Relaxed structures from a DFT study of interstitial H near the interface of SiO2 on the polar faces of Al0.25Ga0.75N

They can include metastable forms and reference structures, such as a clean host or a free molecule. Learned potentials proposed many of the starting structures, and made any amorphous part.

A periodic cell (Al20Ga59H7N75O73Si33, charge +1), relaxed in r2SCAN:
267
Lattice="11.4786 0 0 -0.4415 11.4701 0 0.8757 -0.6175 24.9292" pbc="T T T"
N 2.309 8.844 0.44
N 8.505 7.178 0.485
N 4.636 11.07 0.571
N 9.416 4.161 0.685
N 6.254 4.898 0.739
N 3.306 5.724 0.718
N 0.171 6.452 0.705
N 5.435 7.94 0.673
N 1.042 3.401 0.842
N 10.763 9.568 0.839
N 7.797 10.33 0.838
N 1.891 0.426 0.859
N 10.386 1.138 0.926
N 7.238 1.91 0.861
N 4.146 2.702 0.941
Ga 8.043 5.41 1.243
Ga 10.302 7.718 1.222
Ga 4.108 9.308 1.192
Ga 6.804 0.09 1.332
Ga 3.757 0.854 1.291
Ga 11.165 4.706 1.333
Ga 1.932 7.04 1.253
Ga 7.232 8.521 1.292
Al 1.061 10.077 1.261
Al 0.605 1.664 1.45
Ga 9.026 2.397 1.398
Ga 2.797 3.976 1.408
Al 5.037 6.181 1.357
Al 9.497 10.862 1.428
Ga 5.922 3.176 1.488
N 8.053 5.459 3.24
N 10.29 7.732 3.213
N 4.127 9.24 3.202
N 1.11 10 3.186
N 6.79 0.099 3.291
N 3.739 0.864 3.275
N 0.639 1.66 3.319
N 8.989 2.416 3.349
N 2.82 4 3.347
N 11.186 4.703 3.288
N 5.031 6.23 3.261
N 1.991 7.026 3.256
N 7.176 8.495 3.25
N 9.46 10.806 3.307
N 5.923 3.215 3.405
Al 5.439 8 3.845
Al 2.402 8.788 3.844
Ga 1.962 0.342 3.862
Ga 10.339 1.134 3.92
Ga 4.136 2.661 3.93
Ga 1.046 3.448 3.941
Ga 9.407 4.221 3.917
Al 6.338 4.985 3.905
Al 3.292 5.748 3.866
Ga 0.18 6.495 3.857
Ga 8.528 7.233 3.882
Ga 10.796 9.513 3.85
Ga 7.675 10.286 3.9
Ga 4.589 11.033 3.898
Ga 7.223 1.883 3.953
N 1.947 0.356 5.818
N 6.349 4.982 5.809
N 3.277 5.754 5.767
N 8.541 7.259 5.849
N 5.427 8.041 5.768
N 2.428 8.781 5.774
N 10.787 9.522 5.812
N 10.335 1.124 5.863
N 7.205 1.851 5.896
N 4.127 2.661 5.879
N 1.007 3.466 5.886
N 9.463 4.23 5.877
N 0.225 6.476 5.864
N 7.637 10.325 5.867
N 4.614 11.025 5.875
Al 2.002 7.019 6.289
Ga 8.993 2.406 6.438
Ga 2.801 3.974 6.438
Al 11.2 4.723 6.444
Ga 10.322 7.755 6.444
Al 4.158 9.277 6.432
Ga 1.065 10.049 6.437
Ga 9.443 10.793 6.44
Al 6.776 0.101 6.47
Ga 3.711 0.852 6.464
Ga 0.629 1.639 6.467
Ga 5.912 3.197 6.474
Ga 8.097 5.474 6.506
Ga 5.041 6.257 6.479
Ga 7.186 8.526 6.474
N 2.158 6.981 8.212
H 1.325 6.403 8.292
N 6.758 0.115 8.373
N 3.673 0.891 8.426
N 0.657 1.599 8.42
N 8.974 2.373 8.366
N 5.873 3.236 8.438
N 2.82 3.936 8.387
N 11.176 4.686 8.355
N 10.214 7.815 8.414
N 4.165 9.239 8.357
N 1.056 10.1 8.417
N 9.444 10.778 8.384
N 8.056 5.453 8.475
N 5.119 6.255 8.491
N 7.107 8.517 8.45
Al 4.125 2.675 8.932
Ga 2.377 8.803 8.927
Al 1.962 0.381 9.048
Ga 10.318 1.107 8.975
Ga 7.2 1.906 9.02
Ga 9.378 4.119 9.027
Ga 7.661 10.307 9.001
Ga 4.561 11.053 9.022
Ga 1.051 3.4 9.057
Al 6.344 4.947 9.135
Ga 3.388 5.651 9.053
Ga 8.421 7.279 9.111
Al 5.412 8.026 9.146
Ga 10.774 9.569 9.103
Ga 11.115 6.384 9.171
N 4.088 2.735 10.771
N 2.345 8.68 10.849
N 10.303 1.124 10.879
N 9.438 4.106 10.939
N 0.128 6.492 10.944
N 7.694 10.299 10.919
N 1.996 0.391 10.998
N 7.255 1.92 10.972
N 1 3.309 10.999
N 3.203 5.727 11.011
N 4.528 11.025 11.014
N 6.321 4.937 11.099
N 8.527 7.257 11.053
N 5.333 8.085 11.142
N 10.824 9.586 11.104
Al 1.872 6.951 11.198
Ga 6.789 0.118 11.523
Ga 3.809 1.01 11.518
Al 0.554 1.53 11.568
Al 9.018 2.363 11.566
Ga 5.82 3.085 11.584
Ga 11.197 4.623 11.599
Ga 1.181 10.062 11.612
Ga 9.424 10.847 11.566
Ga 2.762 3.89 11.664
Ga 8.159 5.414 11.675
Ga 7.199 8.56 11.694
Al 3.934 9.341 11.658
Ga 4.982 6.223 11.813
Ga 10.285 7.789 11.822
O 5.061 1.976 13.024
O 2.641 9.764 13.094
O 11.716 0.935 13.181
H 2.815 3.813 13.181
O 6.948 -0.051 13.291
O 9.326 2.137 13.253
O 11.427 5.145 13.305
H 10.5 7.881 13.329
O 8.737 5.284 13.371
O 7.523 8.922 13.458
O 4.985 6.028 13.629
O 9.084 11.039 13.738
Si 10.304 1.08 13.973
Si 7.492 10.416 14.052
Si 10.105 5.245 14.22
Si 5.198 2.284 14.64
O 3.27 7.707 14.565
O 6.384 3.418 14.748
Si 2.991 9.288 14.672
O 4.382 10.062 14.872
Si 4.127 6.369 14.957
O 3.724 2.738 15.127
O 10.147 3.99 15.225
O 2.98 5.247 15.239
O 10.117 6.555 15.199
O 10.633 1.455 15.504
O 5.599 1.026 15.557
O 6.9 10.479 15.565
O 1.147 3.244 15.686
Si 2.682 3.761 15.823
O 1.888 9.547 15.818
Si 5.351 10.923 15.849
O 7.756 5.599 15.869
Si 11.065 2.953 16.027
Si 7.115 4.088 16.051
O 5.024 6.615 16.322
Si 8.944 6.677 16.294
O 8.635 8.276 16.508
O 10.922 9.66 16.632
O 8.12 3.021 16.733
O 5.902 4.296 17.109
Si 0.964 9.397 17.166
Si 9.475 9.402 17.342
O 4.837 10.565 17.328
O 2.978 3.786 17.387
O 10.608 3.067 17.586
O 8.62 10.758 17.61
Si 5.57 5.787 17.651
O 9.453 6.184 17.749
O 1.07 7.935 17.901
Si 9.046 2.975 18.078
O 1.43 10.539 18.238
O 6.904 6.296 18.472
Si 3.12 4.616 18.746
O 4.371 5.652 18.714
O 9.877 8.918 18.839
Si 5.35 -0.455 18.885
Si 8.461 0.04 18.941
O 8.855 1.595 18.87
Si 8.408 5.79 18.926
O 1.81 5.54 18.961
O 6.885 -0.083 19.121
O 4.479 0.901 19.098
O 8.55 4.175 19.064
Si 1.37 7.066 19.267
Si 1.676 -0.366 19.765
O 3.388 3.442 19.81
O 4.432 9.734 19.776
O 2.097 1.183 19.967
O 2.592 7.811 20.014
Si 3.581 1.862 20.071
Si 9.943 9.849 20.178
O 11.177 10.883 20.178
O 8.882 6.508 20.288
O 11.559 6.893 20.254
O 8.639 10.783 20.253
Si 3.258 9.11 20.709
O 2.131 10.266 20.816
Si 10.175 7.132 21.046
O 10.034 8.725 21.317
O 4.348 1.899 21.49
O 5.806 -0.249 22.06
O 3.648 8.668 22.232
Si 5.263 1.164 22.576
O 10.112 6.46 22.553
O 6.161 8.642 23.142
O 5.36 4.182 23.234
O 1.558 7.321 23.24
O 11.496 4.278 23.283
O 2.764 4.708 23.343
O 6.463 1.938 23.358
O 10.207 1.916 23.384
O 8.797 4.112 23.381
O 7.41 6.254 23.387
O 1.564 0.89 23.49
O 4.693 6.612 23.531
Si 2.706 8.387 23.539
Ga 6.037 10.382 23.499
O 8.223 -0.557 23.56
O 8.745 8.329 23.572
O 10.359 10.349 23.615
O 4.15 0.652 23.723
Ga 7.034 3.718 23.712
Ga 1.2 5.58 23.67
Si 8.968 6.741 23.669
O 2.012 9.869 23.677
Si 10.224 3.463 23.792
Si 4.216 5.08 23.84
Si 6.164 7.242 23.822
Ga 11.298 0.595 23.867
Si 2.732 -0.046 24.023
Si 8.883 9.859 23.991
H 1.941 2.773 24.745
H 11.578 9.043 24.747
H 8.08 1.267 24.764
H 5.119 2.127 24.856

A periodic cell (Al20Ga59H7N75O73Si33, net moment 1 μB), relaxed in r2SCAN:
267
Lattice="11.4786 0 0 -0.4415 11.4701 0 0.8757 -0.6175 24.9292" pbc="T T T"
N 2.287 8.829 0.42
N 8.479 7.166 0.469
N 4.618 11.057 0.548
N 9.392 4.15 0.664
N 6.232 4.888 0.732
N 3.288 5.706 0.694
N 0.146 6.433 0.666
N 5.416 7.921 0.656
N 1.86 0.411 0.845
N 1.025 3.397 0.82
N 10.737 9.556 0.815
N 7.764 10.315 0.806
N 10.357 1.135 0.891
N 7.212 1.898 0.852
N 4.124 2.702 0.933
Ga 8.021 5.399 1.241
Ga 1.907 7.014 1.225
Ga 10.277 7.697 1.189
Ga 4.093 9.295 1.174
Al 1.036 10.06 1.244
Ga 6.78 0.078 1.329
Ga 3.74 0.849 1.258
Ga 11.142 4.694 1.32
Ga 7.208 8.508 1.286
Al 0.573 1.662 1.418
Ga 9 2.388 1.388
Ga 2.774 3.972 1.415
Al 5.009 6.169 1.358
Al 9.464 10.859 1.387
Ga 5.9 3.166 1.49
N 3.731 0.86 3.235
N 8.023 5.447 3.23
N 1.96 6.994 3.204
N 10.257 7.702 3.163
N 7.153 8.485 3.239
N 4.115 9.23 3.168
N 1.091 9.98 3.166
N 6.763 0.09 3.283
N 0.603 1.662 3.279
N 8.963 2.408 3.333
N 2.797 3.995 3.349
N 11.159 4.691 3.268
N 4.996 6.221 3.262
N 9.417 10.812 3.258
N 5.9 3.208 3.402
Ga 1.947 0.361 3.79
Ga 0.155 6.485 3.848
Al 5.417 7.992 3.849
Al 2.398 8.737 3.788
Ga 10.733 9.492 3.765
Ga 10.315 1.126 3.908
Ga 4.112 2.652 3.932
Ga 1.019 3.439 3.937
Ga 9.382 4.211 3.913
Al 6.308 4.979 3.911
Al 3.252 5.748 3.894
Ga 8.505 7.221 3.876
Ga 7.649 10.278 3.898
Ga 4.56 11.022 3.893
Ga 7.201 1.875 3.955
N 1.938 0.383 5.729
N 2.45 8.695 5.686
N 10.706 9.5 5.697
N 10.316 1.117 5.849
N 6.313 4.981 5.809
N 3.222 5.759 5.802
N 0.182 6.465 5.831
N 8.516 7.249 5.835
N 5.41 8.036 5.769
N 7.185 1.845 5.894
N 4.106 2.651 5.877
N 0.984 3.45 5.873
N 9.436 4.22 5.864
N 7.612 10.32 5.86
N 4.581 11.013 5.869
Ga 1.056 9.998 6.119
Ga 8.978 2.401 6.449
Ga 2.775 3.966 6.449
Al 11.177 4.712 6.443
Al 1.924 7.002 6.402
Ga 10.298 7.758 6.437
Al 4.123 9.259 6.435
Ga 9.429 10.784 6.426
Al 6.749 0.095 6.47
Ga 3.675 0.841 6.468
Ga 0.617 1.617 6.462
Ga 5.888 3.193 6.479
Ga 8.071 5.47 6.504
Ga 4.999 6.257 6.496
Ga 7.17 8.515 6.483
H 1.009 10.182 7.901
N 11.177 4.703 8.332
N 1.924 7.007 8.317
N 6.74 0.122 8.369
N 3.651 0.908 8.432
N 0.654 1.595 8.419
N 8.979 2.394 8.374
N 5.862 3.242 8.438
N 2.807 3.943 8.392
N 10.269 7.794 8.397
N 4.149 9.247 8.37
N 9.433 10.785 8.372
N 8.027 5.456 8.46
N 5.048 6.265 8.501
N 7.125 8.498 8.454
Al 4.116 2.698 8.947
Ga 10.312 1.116 8.989
Ga 7.202 1.92 9.017
Ga 1.021 3.427 9.028
Ga 9.411 4.182 9.013
Ga 3.258 5.711 9.045
Ga 0.121 6.498 8.953
Ga 2.414 8.735 9.041
N 1.053 10.144 8.984
Ga 7.64 10.304 8.992
Ga 4.539 11.065 9.04
Al 6.312 4.968 9.128
Ga 8.502 7.248 9.098
Al 1.978 0.5 9.19
Al 5.417 8.028 9.157
Ga 10.661 9.528 9.171
N 4.086 2.738 10.785
N 10.305 1.143 10.9
N 9.427 4.123 10.927
N 0.148 6.526 10.878
N 7.678 10.314 10.909
N 7.249 1.927 10.972
N 0.986 3.352 10.973
N 3.193 5.741 11.037
N 8.528 7.253 11.042
N 2.368 8.686 11.002
N 4.519 11.048 11.014
N 2.002 0.486 11.119
N 6.314 4.949 11.093
N 10.727 9.583 11.142
N 5.347 8.099 11.15
Al 1.86 6.956 11.309
Ga 1.096 10.098 11.37
Ga 6.776 0.123 11.516
Ga 11.188 4.705 11.514
Ga 3.833 1.032 11.614
Al 0.539 1.614 11.62
Al 9.007 2.393 11.56
Ga 5.82 3.103 11.567
Ga 9.388 10.874 11.595
Ga 2.749 3.903 11.656
Ga 8.156 5.423 11.666
Ga 7.217 8.557 11.68
Ga 4.975 6.236 11.804
Ga 10.298 7.744 11.791
Al 3.971 9.373 11.76
O 5.072 1.965 13.038
O 11.687 1.101 13.242
H 2.788 3.756 13.174
O 2.998 9.789 13.243
O 6.907 -0.123 13.286
O 9.236 2.165 13.265
O 11.405 5.15 13.26
H 10.525 7.808 13.3
O 8.712 5.274 13.378
O 7.59 8.917 13.445
O 5 6.025 13.627
O 9.091 11.083 13.693
Si 10.255 1.15 13.982
Si 7.528 10.411 14.029
Si 10.101 5.243 14.194
Si 5.215 2.21 14.664
O 3.233 7.614 14.677
O 6.399 3.345 14.816
Si 3.145 9.221 14.773
Si 4.155 6.309 14.974
O 3.742 2.641 15.174
O 10.181 3.999 15.218
O 3.04 5.154 15.247
O 10.114 6.545 15.194
O 4.588 9.778 15.193
O 5.591 0.913 15.53
O 10.562 1.469 15.536
O 7.06 10.525 15.576
O 1.168 3.191 15.702
Si 2.708 3.688 15.844
O 1.955 9.55 15.84
O 7.785 5.548 15.915
Si 5.501 10.864 15.944
Si 11.075 2.952 16.031
Si 7.148 4.031 16.098
O 5.08 6.541 16.328
Si 8.971 6.647 16.315
O 8.669 8.247 16.566
O 10.946 9.671 16.677
O 8.164 2.973 16.783
O 5.953 4.24 17.177
Si 1.01 9.402 17.165
O 2.995 3.745 17.413
Si 9.502 9.383 17.395
O 5.126 10.632 17.478
O 10.655 3.093 17.6
Si 5.619 5.747 17.67
O 8.61 10.71 17.72
O 9.498 6.148 17.765
O 1.097 7.94 17.915
Si 9.108 2.958 18.116
O 1.488 10.541 18.24
O 6.947 6.269 18.499
Si 3.156 4.607 18.75
O 4.41 5.638 18.724
O 8.981 1.578 18.925
Si 8.454 5.768 18.946
O 9.933 8.894 18.885
Si 5.477 -0.42 19.025
O 1.858 5.547 18.956
Si 8.537 0.04 19.062
O 8.597 4.154 19.102
O 4.539 0.901 19.175
Si 1.411 7.068 19.272
O 6.976 0.008 19.383
Si 1.743 -0.359 19.759
O 3.428 3.455 19.836
O 4.523 9.723 19.83
O 2.126 1.201 19.949
O 2.627 7.834 20.016
Si 3.607 1.874 20.1
Si 10.033 9.822 20.222
O 11.258 10.861 20.198
O 8.931 6.503 20.3
O 11.613 6.852 20.271
O 8.745 10.769 20.35
Si 3.313 9.116 20.726
O 2.22 10.306 20.815
Si 10.232 7.104 21.064
O 10.141 8.696 21.354
O 4.324 1.916 21.543
O 5.769 -0.255 22.072
O 3.658 8.661 22.252
Si 5.245 1.158 22.605
O 10.129 6.431 22.57
O 6.163 8.623 23.126
O 5.35 4.165 23.212
O 1.552 7.301 23.211
O 11.489 4.242 23.257
O 2.753 4.693 23.313
O 6.452 1.922 23.378
O 10.177 1.905 23.352
O 8.779 4.101 23.361
O 7.401 6.239 23.367
O 8.203 -0.572 23.523
O 1.542 0.873 23.464
O 4.686 6.591 23.509
O 8.743 8.314 23.533
Si 2.689 8.372 23.535
Ga 6.019 10.36 23.495
Ga 1.184 5.557 23.643
O 10.335 10.341 23.601
O 4.127 0.637 23.742
Ga 7.021 3.711 23.715
Si 8.958 6.727 23.657
O 1.984 9.853 23.656
Ga 11.271 0.59 23.842
Si 10.204 3.449 23.773
Si 4.205 5.06 23.82
Si 6.153 7.222 23.808
Si 2.704 -0.064 24.012
Si 8.857 9.844 23.963
H 1.935 2.783 24.723
H 11.558 9.033 24.722
H 8.046 1.257 24.755
H 5.099 2.15 24.851

A periodic cell (Al20Ga59H7N75O73Si33, net moment 1 μB), relaxed in r2SCAN:
267
Lattice="11.4786 0 0 -0.4415 11.4701 0 0.8757 -0.6175 24.9292" pbc="T T T"
N 2.289 8.815 0.431
N 8.489 7.151 0.474
N 4.617 11.038 0.573
N 9.396 4.13 0.669
N 6.237 4.864 0.726
N 3.288 5.687 0.696
N 0.15 6.421 0.684
N 5.415 7.906 0.67
N 1.026 3.369 0.837
N 10.741 9.542 0.829
N 7.777 10.307 0.828
N 1.873 0.396 0.853
N 10.368 1.11 0.92
N 7.22 1.876 0.858
N 4.126 2.669 0.941
Ga 8.025 5.382 1.24
Ga 1.912 7.001 1.242
Ga 10.286 7.689 1.218
Ga 4.086 9.275 1.198
Ga 6.783 0.059 1.345
Ga 3.738 0.821 1.302
Ga 11.146 4.674 1.324
Ga 7.218 8.494 1.284
Al 1.039 10.047 1.259
Ga 9.007 2.368 1.398
Ga 2.779 3.948 1.414
Al 5.013 6.142 1.351
Al 9.476 10.834 1.43
Al 0.587 1.633 1.452
Ga 5.904 3.143 1.486
N 8.03 5.428 3.228
N 5.002 6.183 3.248
N 1.963 6.98 3.224
N 10.27 7.702 3.198
N 7.164 8.466 3.23
N 4.098 9.198 3.206
N 1.087 9.969 3.175
N 6.764 0.064 3.298
N 3.724 0.829 3.279
N 0.622 1.622 3.316
N 8.968 2.382 3.342
N 2.803 3.972 3.349
N 11.163 4.665 3.27
N 9.434 10.776 3.303
N 5.906 3.181 3.398
Al 5.432 7.95 3.815
Al 2.356 8.731 3.834
Ga 1.947 0.308 3.871
Ga 10.319 1.103 3.928
Ga 4.12 2.632 3.939
Ga 1.026 3.415 3.94
Ga 9.386 4.188 3.915
Al 6.317 4.949 3.907
Al 3.258 5.725 3.889
Ga 0.154 6.457 3.856
Ga 8.511 7.202 3.88
Ga 10.773 9.483 3.852
Ga 7.653 10.253 3.913
Ga 4.566 10.994 3.917
Ga 7.204 1.851 3.963
N 5.44 7.969 5.707
N 2.357 8.7 5.742
N 1.944 0.326 5.821
N 6.33 4.944 5.804
N 3.229 5.737 5.795
N 0.169 6.427 5.829
N 8.521 7.231 5.837
N 10.765 9.501 5.804
N 10.317 1.095 5.864
N 7.185 1.816 5.899
N 4.117 2.629 5.879
N 0.991 3.426 5.873
N 9.437 4.196 5.862
N 7.611 10.295 5.877
N 4.584 10.952 5.906
Al 4.112 9.147 6.315
Ga 2.779 3.941 6.449
Al 11.176 4.678 6.446
Al 1.907 6.952 6.398
Ga 10.3 7.728 6.448
Ga 1.053 10.017 6.433
Al 6.752 0.07 6.499
Ga 3.705 0.822 6.493
Ga 0.617 1.605 6.474
Ga 8.977 2.382 6.453
Ga 5.898 3.166 6.49
Ga 8.079 5.448 6.509
Ga 5.013 6.214 6.487
Ga 7.166 8.488 6.479
Ga 9.421 10.766 6.452
N 4.084 8.772 8.159
N 11.179 4.655 8.332
N 1.874 6.91 8.302
N 6.806 0.172 8.397
N 3.654 0.985 8.443
N 0.654 1.567 8.42
N 9.006 2.4 8.374
N 2.797 3.935 8.388
N 10.274 7.771 8.4
N 1.08 10.097 8.405
N 9.43 10.762 8.393
N 5.879 3.216 8.452
N 8.046 5.444 8.468
N 5.077 6.156 8.488
N 7.116 8.481 8.455
H 4.325 9.744 8.511
Ga 0.096 6.443 8.943
Ga 2.311 8.694 8.892
Ga 10.316 1.1 8.977
Ga 7.257 1.95 9.044
Al 4.11 2.737 8.965
Ga 1.03 3.386 9.036
Ga 9.43 4.172 9.025
Ga 3.262 5.69 9.021
Ga 7.639 10.289 9.019
Al 1.977 0.377 9.063
Al 6.343 4.923 9.139
Ga 8.515 7.247 9.1
Al 5.443 7.892 9.139
Ga 10.781 9.54 9.067
Ga 5.059 -0.117 9.217
N 4.095 2.762 10.806
N 2.373 8.709 10.826
N 10.309 1.132 10.885
N 9.445 4.123 10.94
N 0.156 6.505 10.87
N 7.691 10.319 10.941
N 2.005 0.41 11.015
N 7.276 1.954 10.999
N 0.998 3.321 10.986
N 3.205 5.746 11.018
N 8.536 7.267 11.046
N 6.33 4.954 11.104
N 5.344 8.096 11.12
N 10.84 9.59 11.07
Al 1.878 6.977 11.193
N 4.551 11.124 11.18
Ga 11.21 4.689 11.53
Ga 9.448 10.842 11.53
Ga 6.836 0.165 11.603
Ga 3.788 1.072 11.637
Al 0.558 1.55 11.57
Al 9.043 2.391 11.58
Ga 5.833 3.115 11.601
Al 3.951 9.374 11.63
Ga 1.191 10.069 11.582
Ga 2.746 3.923 11.663
Ga 8.173 5.429 11.669
Ga 10.334 7.757 11.742
Ga 7.216 8.565 11.689
Ga 4.977 6.232 11.801
O 5.079 2.029 13.067
O 2.647 9.739 13.095
O 11.736 0.954 13.189
H 2.783 3.81 13.184
O 9.343 2.134 13.267
O 11.408 5.152 13.27
H 10.528 7.874 13.258
O 7.032 0.039 13.366
O 8.712 5.279 13.384
O 7.497 8.953 13.461
O 4.997 6.055 13.628
O 9.127 11.029 13.797
Si 10.325 1.079 13.982
Si 7.53 10.434 14.084
Si 10.102 5.253 14.196
O 3.308 7.733 14.631
Si 5.223 2.309 14.679
Si 3.007 9.31 14.672
O 6.398 3.451 14.784
O 4.378 10.124 14.869
Si 4.157 6.384 14.966
O 3.744 2.744 15.17
O 10.164 4.016 15.23
O 3.008 5.261 15.25
O 10.12 6.568 15.182
O 10.658 1.474 15.513
O 5.638 1.055 15.598
O 6.909 10.466 15.594
O 1.165 3.27 15.692
Si 2.698 3.781 15.833
O 1.902 9.57 15.823
O 7.771 5.613 15.901
Si 5.368 10.942 15.857
Si 11.081 2.974 16.023
Si 7.14 4.101 16.08
O 5.061 6.606 16.334
Si 8.968 6.69 16.293
O 8.655 8.288 16.516
O 10.938 9.675 16.643
O 8.149 3.028 16.746
O 5.94 4.295 17.159
Si 0.982 9.407 17.166
Si 9.491 9.415 17.348
O 4.848 10.569 17.335
O 2.985 3.812 17.401
O 10.634 3.083 17.59
O 8.639 10.773 17.62
Si 5.596 5.794 17.671
O 9.48 6.204 17.753
O 1.081 7.941 17.901
Si 9.077 2.987 18.086
O 1.446 10.542 18.25
O 6.926 6.312 18.492
O 4.391 5.669 18.732
Si 3.14 4.633 18.76
O 9.89 8.93 18.847
Si 5.366 -0.447 18.888
Si 8.479 0.055 18.949
O 8.882 1.608 18.884
Si 8.433 5.804 18.927
O 1.831 5.556 18.986
O 6.901 -0.065 19.124
O 4.491 0.908 19.102
O 8.582 4.19 19.07
Si 1.381 7.082 19.273
Si 1.691 -0.354 19.77
O 3.412 3.453 19.819
O 4.452 9.742 19.784
O 2.103 1.2 19.956
O 2.597 7.84 20.014
Si 3.59 1.869 20.071
Si 9.957 9.857 20.187
O 11.194 10.888 20.191
O 8.898 6.522 20.292
O 11.572 6.905 20.26
O 8.655 10.794 20.261
Si 3.273 9.128 20.719
O 2.158 10.297 20.826
Si 10.188 7.14 21.056
O 10.048 8.733 21.326
O 4.344 1.885 21.496
O 5.794 -0.274 22.063
O 3.647 8.666 22.239
Si 5.25 1.138 22.58
O 10.114 6.455 22.556
O 6.15 8.616 23.142
O 5.352 4.161 23.21
O 1.56 7.29 23.217
O 11.477 4.253 23.265
O 2.751 4.68 23.317
O 6.448 1.91 23.363
O 10.197 1.891 23.365
O 8.78 4.082 23.36
O 7.4 6.234 23.378
O 8.204 -0.581 23.547
O 1.549 0.862 23.481
O 4.679 6.584 23.518
Si 2.695 8.364 23.538
Ga 6.018 10.354 23.508
O 8.732 8.31 23.56
O 10.339 10.33 23.605
O 4.132 0.622 23.717
Ga 7.02 3.691 23.71
Ga 1.187 5.55 23.658
Si 8.957 6.724 23.664
O 1.988 9.841 23.669
Si 10.206 3.437 23.779
Si 4.203 5.049 23.823
Si 6.148 7.214 23.82
Ga 11.283 0.573 23.869
Si 2.714 -0.075 24.021
Si 8.865 9.84 23.985
H 1.931 2.736 24.74
H 11.556 9.021 24.738
H 8.06 1.227 24.762
H 5.094 2.093 24.857
